Relaxed structures from a DFT study of the aqueous oxidation of the Si-Si bond of SiF3-SiH2F (a cluster model of silicon) by H2O2; 3 further explicit waters, multistep oxidation

They can include metastable forms and fragments. Learned potentials proposed many of the starting structures.

The products' complex (4 F, 10 H, 5 O and 2 Si atoms, singlet), relaxed in B3LYP-D4 in a continuum of water:
21
pbc="F F F"
F 0.033 -0.073 -2.112
Si -0.629 1.331 -1.359
F -1.507 1.584 -2.711
F -1.305 2.737 -0.667
Si -2.01 0.595 1.262
F -1.986 -0.875 1.975
O -1.269 0.371 -0.163
O 1.422 -1.711 -0.64
O 0.03 -2.796 1.207
O 0.922 1.935 -1.21
O 2.708 0.319 0.155
H -1.261 1.486 2.164
H -3.433 0.943 1.115
H 0.813 -1.22 -1.259
H 0.844 -2.139 0.1
H -0.711 -2.227 1.487
H -0.38 -3.623 0.906
H 0.957 2.828 -0.834
H 2.627 0.504 1.104
H 2.132 0.986 -0.295
H 2.003 -0.955 -0.225

An intermediate (4 F, 10 H, 5 O and 2 Si atoms, singlet), relaxed in B3LYP-D4 in a continuum of water:
21
pbc="F F F"
F 0.736 0.916 0.71
Si 1.956 0.102 -0.208
F 2.948 1.389 0.022
F 3.196 -0.695 -1.097
Si 1.957 -1.781 1.186
F 0.593 -1.884 2.122
O -1.851 -0.843 1.224
O -1.613 0.397 1.91
O 0.952 0.192 -1.56
O -2.652 2.236 -1.214
O -1.585 -0.092 -1.288
H 1.959 -3.045 0.409
H 3.087 -1.81 2.149
H -1.141 -1.43 1.565
H -0.577 0.025 -1.431
H -0.777 0.713 1.489
H 1.312 -0.211 -2.367
H -2.669 2.549 -0.294
H -2.124 2.897 -1.692
H -1.702 -0.473 -0.361
H -2.004 0.849 -1.273

An intermediate (4 F, 10 H, 5 O and 2 Si atoms, singlet), relaxed in B3LYP-D4 in a continuum of water:
21
pbc="F F F"
F -1.102 1.192 -3.211
Si -0.973 0.388 -1.737
F -2.557 0.663 -1.407
F -0.055 1.582 -1.071
Si 0.18 -1.466 -2.625
F 0.021 -1.42 -4.275
O 0.204 -1.36 -0.098
O -0.991 -0.558 -0.15
O -1.593 0.151 2.171
O 0.572 0.977 3.112
O 1.891 0.563 0.774
H -0.395 -2.786 -2.277
H 1.651 -1.451 -2.442
H 0.893 -0.732 0.259
H -1.358 -0.158 1.192
H -0.702 0.508 2.615
H -1.897 -0.627 2.672
H 1.166 0.908 2.322
H 0.538 1.92 3.34
H 1.654 1.256 0.133
H 2.853 0.451 0.701

An intermediate (4 F, 10 H, 5 O and 2 Si atoms, singlet), relaxed in B3LYP-D4 in a continuum of water:
21
pbc="F F F"
F 1.333 2.551 1.373
Si 0.323 1.301 1.549
F -0.429 1.647 2.937
F -0.796 1.616 0.426
Si 1.404 -0.795 1.528
F 2.816 -0.06 2.204
O -1.3 -1.15 1.366
O -0.09 -1.533 0.669
O -0.51 -0.901 -1.738
O -2.615 0.595 -1.653
O 1.434 0.767 -2.153
H 2.138 -1.311 0.342
H 1.141 -1.623 2.73
H -1.412 -1.869 2.014
H -0.349 -1.2 -0.751
H -1.366 -0.346 -1.737
H 0.253 -0.262 -1.957
H -2.455 1.121 -0.851
H -3.438 0.111 -1.478
H 1.67 0.903 -3.085
H 2.247 0.437 -1.735

An intermediate (4 F, 10 H, 5 O and 2 Si atoms, singlet), relaxed in B3LYP-D4 in a continuum of water:
21
pbc="F F F"
F 0.588 1.509 1.257
Si 0.817 0.126 2.05
F 1.975 -0.648 1.256
F 1.551 0.604 3.402
Si -1.11 -1.121 2.421
F -1.221 -1.225 4.067
O -0.318 -1.914 -0.72
O -0.716 -0.809 0.097
O -1.915 0.868 -1.484
O 1.601 -0.689 -2.109
O 0.639 1.885 -1.72
H -2.342 -0.406 2.045
H -0.989 -2.526 1.999
H 0.453 -1.524 -1.231
H -1.271 -0.213 -0.509
H -2.252 0.479 -2.307
H -1.081 1.332 -1.734
H 2.484 -0.759 -1.714
H 1.347 0.257 -2.005
H 0.941 2.632 -2.261
H 0.82 2.141 -0.8

The reactants' complex (4 F, 10 H, 5 O and 2 Si atoms, singlet), relaxed in B3LYP-D4 in a continuum of water:
21
pbc="F F F"
F 1.941 0.701 -1.741
Si 0.406 1.157 -1.813
F 0.4 2.401 -2.827
F 0.087 1.803 -0.383
Si -1.054 -0.546 -2.458
F -1.876 0.169 -3.699
O 0.203 -1.561 -0.565
O -0.679 -2.232 0.349
O -1.773 -0.175 1.641
O 0.535 1.001 2.643
O 2.033 -0.753 1.121
H -2.104 -0.841 -1.473
H -0.384 -1.688 -3.098
H 0.958 -1.251 0.033
H -1.133 -1.471 0.82
H -2.194 0.444 1.024
H -1.002 0.315 2.01
H 0.656 1.941 2.427
H 0.645 0.946 3.605
H 1.575 -0.087 1.685
H 2.763 -0.274 0.699

An intermediate (4 F, 10 H, 5 O and 2 Si atoms, singlet), relaxed in B3LYP-D4 in a continuum of water:
21
pbc="F F F"
F 0.577 -0.63 2.768
Si 0.461 0.248 1.395
F -0.326 1.516 2.212
F 1.168 -1.041 0.498
Si 2.097 1.797 0.773
F 3.295 1.125 -0.126
O 0.988 -2.119 -2.635
O 1.971 -1.229 -2.083
O -1.346 -1.809 -1.203
O -0.992 -0.035 0.518
O -3.157 1.288 0.707
H 1.525 2.882 -0.063
H 2.767 2.399 1.952
H 1.396 -2.999 -2.533
H 1.688 -1.149 -1.142
H -2.042 -1.538 -1.823
H -1.117 -0.784 -0.216
H -1.846 0.53 0.637
H -0.536 -1.944 -1.752
H -3.031 2.232 0.516
H -3.54 1.263 1.6

An intermediate (4 F, 10 H, 5 O and 2 Si atoms, singlet), relaxed in B3LYP-D4 in a continuum of water:
21
pbc="F F F"
F 1.985 0.394 -2.201
Si 0.414 0.665 -1.893
F 0.271 1.925 -2.958
F 0.27 1.566 -0.55
Si -1.418 -0.613 -2.639
F -1.79 0.012 -4.123
O 0.655 -0.946 -0.664
O -0.653 -1.458 -0.378
O -1.597 0.043 1.519
O 0.615 1.135 2.781
O 1.913 -0.871 1.489
H -2.668 -0.43 -1.872
H -1.105 -2.026 -2.931
H 1.198 -0.918 0.251
H -1.01 -0.868 0.377
H -2.086 -0.486 2.168
H -0.856 0.454 2.023
H 0.834 2.04 2.504
H 0.638 1.151 3.752
H 1.541 -0.112 2.009
H 2.848 -0.658 1.336

A reactant or product on its own (4 F, 2 H, 1 O and 2 Si atoms, singlet), relaxed in B3LYP-D4 in a continuum of water:
9
pbc="F F F"
F -0.846 2.376 0.19
Si -0.333 1.323 -0.921
O 0.063 -0.048 -0.118
Si 0.346 -1.298 0.802
F 0.397 -0.9 2.332
F -0.771 -2.408 0.643
F 1.73 -1.976 0.444
H -1.457 1.049 -1.827
H 0.872 1.882 -1.546
